## CaCd4La (space group F-43m, no. 216)
PBEsol results
E_f: -0.3 eV/atom

## SnSi3O8 (space group Immm)
PBE results
isotropic aggregate V_S: 5.328 km/s
elastic Debye temperature θ_D: 841.2 K